r2SCAN+rVV10 gives ThRu2Si2 [I4/mmm] a net moment of 0.00 μB/atom.

r²SCAN predicts that LuBe2B2C [I4/mmm] has an energy of formation of -0.27 eV/atom.

r²SCAN gives B2 NiAl [Pm-3m] a density of 6.06 g/cm³, an energy above competing phases of -57 meV/atom, a cohesive energy of 4.80 eV/atom and a states at Fermi level of 0.39 per eV per atom. Measurements on it find a density of 5.98 g/cm³ (B2).

r²SCAN predicts that TbPdGa2 [Cmcm] has a density of 9.16 g/cm³, an energy above competing phases of -19 meV/atom and a states at Fermi level of 0.40 per eV per atom.

r2SCAN+rVV10 gives HgTeO2F4 [P-1] an energy of formation of -1.64 eV/atom.

r²SCAN gives Si: silicon with 4 Si added, in charge state +2, structure 7d0ed7 an energy from the start of -0.81 eV.

r²SCAN gives ReRh [Pmma] a density of 17.11 g/cm³, a cohesive energy of 6.70 eV/atom and a states at Fermi level of 0.45 per eV per atom.

r²SCAN gives Li2Ca4O5 [P-3m1] a density of 3.13 g/cm³, an energy above competing phases of 9 meV/atom and a cohesive energy of 5.21 eV/atom.

r²SCAN predicts that Li2BeSiO4 [I-4] has a calculated least direct gap of 7.40 eV.

r2SCAN+rVV10 predicts that the (10-11) surface of K4BeP2 [R-3m] has a surface energy of 0.29 J/m2.

r²SCAN gives YWO4Br [C2/m] a density of 5.52 g/cm³, an energy above competing phases of 5 meV/atom and a cohesive energy of 6.28 eV/atom.

r²SCAN gives ThAu2 [P6/mmm] a net moment of 0.00 μB/atom.

r2SCAN predicts that the 1:1:1 Cl/H/SiH3-terminated Si(111) surface (ε = −2.5%) has an ionisation potential of 4.87 eV and an electron affinity of 4.40 eV.

r²SCAN predicts that ZnGa7Te8 [R3m] has an energy above competing phases of 121 meV/atom, a cohesive energy of 2.81 eV/atom and a states at Fermi level of 0.02 per eV per atom.

r2SCAN (on a learned potential's structures, which DFT didn't relax again where its forces were small, with any size correction from that potential's own relaxations) predicts that Li3N [P6/mmm] (ion: Li, by: vacancy, directions: 3) has a migration barrier for Li by vacancies in all three directions of 0.65 eV.

r²SCAN predicts that LiMgTa4O12 [Cmmm] has a volume of 11.5 Å³/atom.

r2SCAN+rVV10 gives MnClF [P3m1] a net moment of 0.00 μB/atom.

HSE gives Cu2Al2SeS3 [C2] a calculated band gap of 2.88 eV.

r2SCAN+D4 gives CuXeI [P2_1/c] a volume of 37.1 Å³/atom.

the study of a defect (r2SCAN+rVV10, against HSE06's band edges) gives a hydrogen interstitial defect (H_i) in Zn2BeS3 [Imm2] a defect's formation energy in mid-gap, under the growth that favours it of 2.48 eV.

r²SCAN predicts that Tl2TiF6 [P-3m1] has a net moment of 0.00 μB/atom.

PBEsol predicts that SiC: 4H-SiC with 3 C removed, structure e26c1d has an energy from the start of 0.21 eV.

G0W0 from r2SCAN gives TlZnAsS3 [Cmce] (start: r²SCAN) a least direct gap by G0W0 from r2SCAN of 2.95 eV and an excess of the least direct gap over the band gap by G0W0 from r2SCAN of 0.03 eV.

r²SCAN gives TlGeCl2F [P21/m] a mean electron mass of 0.62 m_e.